DFT results

PBEsol run on tetragonal CsSi in I4_1/acd finished: a = 11.20 Å, unit-cell parameter c = 18.21 Å